Calculated properties

| crystal | space group | system | method | remark | result |
|---|---|---|---|---|---|
| WZ Ga0.67Sc0.33N(0001) between Ti-terminated TiB2(0001) plates with no voltage across them | - | 8 cation planes thick, ordered alloy with zigzag chains of the rarer cation, AlB2-type TiB2 strained to fit the film, single domain, at the interface that the polarization points away from | r2SCAN+rVV10 | not checked against measurements; the electrode is strained by up to 5.3%; an interface reacted | areal density of contacts from the film's Sc to the electrode's Ti 10.6 per nm²; shortest length of contacts from the film's Sc to the electrode's Ti 2.96 Å; mean length of contacts from the film's Sc to the electrode's Ti 2.98 Å |
| atomic I adsorbed on Ni/Si-terminated NiSi(111) precovered with 0.6 iPr-dad per nm² | - | 1.54 nm² cell, iPr-dad: 1,4-diisopropyl-1,4-diazabutadiene | optB88-vdW//rev-vdW-DF2 | the same calculation in rev-vdW-DF2 missed its lab check on clean surfaces; the clean surface's cell may differ in width | change in adsorption energy from the clean surface (positive if weaker) -0.11 eV |
| decomposition of surface-bound CHCHCHCHCHCH to surface-bound CHCHCHCHCHC and hydrogen adatom on Pt(111) | - | - | r2SCAN+rVV10//rev-vdW-DF2 | not checked against measurements | reaction energy (each species adsorbed separately) -0.19 eV |
| Cl on O's site in amorphous InGaZnO4 of low density (5.53 g/cm³) | - | mean over sites | r2SCAN + transition-state theory | a learned potential made the glass; not checked against measurements; a lower hop is often missed; one hop doesn't show how mobile it is | log10 of the lowest-barrier hop's rate per second (charge +1, Cl moves to another place, at 100 °C) 0.7; log10 of the lowest-barrier hop's rate per second (charge +1, Cl moves to another place, at 250 °C) 4.2; log10 of the lowest-barrier hop's rate per second (charge +1, Cl moves to another place, at 400 °C) 6.2 |
| amorphous oxide of In and Ga in the atomic ratio 2:1 | - | O atom (bonded to 3 In and 1 Ga; 3.42 Å from the defect) at an O vacancy holding one H (charge +1; as H on metal; the missing O was bonded to 4 In; nearest metals In at 2.1 Å, In at 2.1 Å, In at 2.4 Å, In at 2.5 Å and Ga at 3.4 Å) | r²SCAN | such values missed their lab check; a learned potential made the glass | quadrupole coupling C_Q of ¹⁷O 3.39 MHz; field-gradient asymmetry η 0.31 |
| HCOOH* dissociating to COOH* + H* on Ru(0001) at 1.3 chd/nm² | - | 1.59 nm² cell, chd: 1,3-cyclohexadiene | optB88-vdW//rev-vdW-DF2 | the same calculation in rev-vdW-DF2 missed its lab check on clean surfaces' barriers; the search may have missed a lower arrangement of the layer; any barrier to entering the layer is left out | energy of the transition state relative to the gas-phase reactant -0.55 eV |
| the first intermediate in the aqueous cleavage of the Sn-O bond of Sn(OH)3-OSn(OH)2CH3 (a cluster model of a tin-oxo resist) by HF2⁻ | - | 3 further explicit waters, etchant at 1 mol/L, a path on which the metal first binds the new group; at this point: with the bond whole and a new group other than water on the metal | B3LYP-D4/C-PCM | - | Sn-O distance (bond to the leaving group) 2.184 Å; Sn-F distance (new bond) 2.045 Å; angle between the new bond and the bond to the leaving group 86 degrees |
| amorphous indium gallium zinc oxide with an atomic ratio of In:Ga:Zn = 1:1:4 | - | O atom (bonded to 1 Ga and 2 Zn; to 1 Ga and 3 Zn without the defect; 2.65 Å from the defect) at an O vacancy with one H 3.8 Å away (charge -1; as H on metal; the missing O was bonded to 1 In, 1 Ga and 2 Zn; the metals nearest to the vacant site are Zn at 1.6 Å, In at 1.6 Å, Zn at 2.1 Å, Zn at 2.4 Å and Ga at 2.9 Å) | r²SCAN | such values missed their lab check; a learned potential made the glass; it may ionize in a larger cell; metals trap two of the electrons, and in HSE06 such forms are almost never as stable as charge +1 | quadrupole coupling C_Q of ¹⁷O -2.75 MHz; field-gradient asymmetry η 0.57 |
| wurtzite AlN | P63mc | C on Al's site, net spin 1 μB at charge -2 and 0 μB at charge -3, in a metastable form at charge -3 | HSE | it has rearranged away from the named sites; one charge is never the lowest (negative U) | mass-weighted displacement ΔQ between the charge states (-2/-3) 6.63 amu^½ Å; largest displacement of an atom between the charge states (-2/-3) 1.37 Å |
| 2H polytype of MoSe2 (P63/mmc) with sulfur replacing 6.25% of the selenium (2.0×10²¹ dopant atoms per cm³) | - | bulk layered crystal, periodic array of neutral dopants, at the undoped r2SCAN+rVV10 lattice, no spin-orbit coupling | LAK on r2SCAN+rVV10 geometries | not checked against measurements | shift on doping of the lowest level into which the conduction band edge splits 0.006 eV; spectral weight of the lowest level into which the conduction band edge splits 87 %; shift on doping of the second-lowest level into which the conduction band edge splits 0.062 eV; spectral weight of the second-lowest level into which the conduction band edge splits 8 % |
| cubic gallium antimonide | - | O-on-Sb substitution, net spin 0 μB at charge +1 and 1 μB at charge 0 | DD-r2SCAN | one charge is never the lowest (negative U) | transition level above valence band (+1/0) 0.43 eV; transition level below conduction band (+1/0) 0.27 eV |
| monolayer SnSSe on monolayer PtSe2, Se-Sn-S from the bottom, in AbC AbC stacking | - | sites lettered from the bottom, anions in capitals, strained to a common lattice | rev-vdW-DF2 | not checked against measurements | computed band gap 0.33 eV |
| AlH(CH3)2* → Al(CH3)2* + H* step on Al-terminated Al3Ti(110) at a N(CH3)2 precoverage of 3.6 nm⁻² | - | 1.4 nm² cell | RPBE//rev-vdW-DF2 | the layer rearranges into a higher form than its reference, and a lower one may exist; only an estimate, as no saddle converged; it binds differently on the clean surface | energy of the transition state less that on the clean surface, both relative to the gas 0.46 eV |
| amorphous In-Ga-Zn oxide (In:Ga:Zn = 1:1:2) | - | O atom (bonded to 3 In; 3.20 Å from the defect) at an O vacancy (charge +2; the missing O was bonded to 2 In and 1 Ga; nearest metals In at 2.3 Å, In at 2.3 Å, Ga at 3.2 Å, Ga at 3.3 Å and Ga at 3.3 Å) | LAK on r2SCAN geometries | such values missed their lab check; a learned potential made the glass; includes a lasting rearrangement of the glass | quadrupole coupling C_Q of ¹⁷O 4.24 MHz |
| dissociation of adsorbed cyclo[C(CH)CHCHCHCH] into cyclo[C(C)CHCHCHCH]* and H* on Rh(100) | - | - | harmonic transition-state theory on optB88-vdW//rev-vdW-DF2 | the same calculation in rev-vdW-DF2 missed its lab check on barriers | log10 of the forward rate constant in s⁻¹ (200 °C) 7.6; log10 of the forward rate constant in s⁻¹ (300 °C) 8.6; log10 of the forward rate constant in s⁻¹ (400 °C) 9.3; log10 of the backward rate constant in s⁻¹ (300 °C, per site at unit coverages) 7.4 |
| bond scission in CH4* yielding CH3* + H* on Si-terminated NbSi2(10-12) after adsorption of an additional 15.6 Si atoms nm⁻² | - | 1.53 nm² cell | harmonic transition-state theory on rev-vdW-DF2 | this method missed its lab check on clean surfaces' barriers; the layer has a lower arrangement that the search missed; the layer is metastable; may be too fast, as any rise to the separated fragments isn't counted | log10 of the reaction probability per collision from the gas (300 °C) -16.2 |
| rutile SnO2 | P42/mnm | Ga on Sn's site next to N on O's site, charge +4, C1 symmetry, further mode above the host's phonon bands: the 2nd highest of 2, largest on an O with 1 Ga and 2 Sn as neighbours | r²SCAN | - | harmonic wavenumber 797 cm-1 |
| reaction of NH2OH, via its O atom, with the SnO2 cluster model Sn(OH)3-OSn(OH)3 that breaks the Sn–O bond in aqueous solution | - | 3 further explicit waters, etchant at 1 mol/L, a path on which the metal first binds the new group | ωB97M-V/C-PCM//B3LYP-D4 | this method missed its lab check; the change with temperature is unreliable; the metal has fewer neighbors than in many solids, so may react far more easily than its film; the metal may hold too few waters; ωB97M-V's barriers on metals are below measured ones; forms with a further bridge, which can be much lower, were left out | log10 of the Eyring rate per bond in s⁻¹ (80 °C, 1 mol/L of etchant) 7.2 |
| diamond cubic Si | Fd-3m | Se on Si's site next to Te on Si's site, in its lowest form at each charge | DD-r2SCAN | - | transition level above valence band (+2/+1) 0.67 eV; pressure coefficient of the transition level's height above the valence band (+2/+1) -6 meV/GPa; pressure coefficient of the transition level's depth below the conduction band (+2/+1) -11 meV/GPa |
| polar orthorhombic (Pca21) HfO2 with Al on 3.12% of the cation sites and H on 1.56% of the anion sites | - | stress-free, one quasi-random Hf31AlO63H cell, uniform polarization reversal with oxygen crossing the cation planes, through Pbcm | HSE06 on r2SCAN+rVV10 geometries | - | computed band gap (at the transition state) 5.85 eV |
| amorphous Si3N4 substrate covered with NH2 at 4.3 per nm² and NH at 4.3 per nm² | - | etch step (*N)SiF3 + HF(g) + NH3(g) → *NH + NH3(g) + SiF4(g) (HF breaking the last Si-N back bond, with NH3 as the proton's relay; once the site has reacted with 2 HF), at the Si that starts bonded to F at 1.58, F at 1.58, F at 1.58 and N at 1.67 Å, whose 1.67 Å bond breaks, 1.16 nm² cell | r2SCAN+rVV10 | this method missed its lab check on barriers; its edge-sharing tetrahedra may be unusually reactive; one patch of a glass that a learned potential made; one site of one small amorphous model; the surface is metastable, as it has a lower form | activation barrier (from an intermediate) 0.63 eV; transition-state energy (relative to the separated reactants) -0.79 eV; reverse barrier (from an intermediate) 0.41 eV; overall barrier (largest rise from any state to a later one, desorption included) 1.29 eV |
| hydroxylated (-111) surface of monoclinic HfO2 with 2.3 terminal and 2.3 bridging OH groups per nm² | - | surface Hf atom (bonded to 6 O, and to O of the adsorbate; 2.0 Å below the adsorbate-free surface's top heavy atom) beside reacted COS (turned into CHO2S (with OH from the slab, on Hf)), coverage 0.76 per nm² | PBEsol ΔSCF on r2SCAN+rVV10 geometries | its lab check passed, but had no case like this; other products may be lower; less sure for a transition metal in a compound | core-level Hf 4f7/2 binding-energy shift (relative to the substrate's own line) 0.15 eV |
| 4H-SiC | P63mc | P on Si's site next to Ti on Si's site, 4H polytype, charge +1, C1 symmetry, atom: the defect's P, with 4 C as neighbours | HSE06 at r2SCAN's lattice | - | single-atom (Einstein) wavenumber (stiffest axis, with all other atoms held) 540 cm-1 |
| inward diffusion of H at the ferromagnetic Co(0001) surface | - | the most weakly bound atom of an adsorbed layer of 10.5 H atoms/nm² (5 per cell), with the others left on the surface, from its most stable site up to 2.15 Å deep to that 2.15 to 4.3 Å deep | BEEF-vdW on rescaled rev-vdW-DF2 geometries | not checked against measurements | overall barrier (without zero-point energy) 0.60 eV |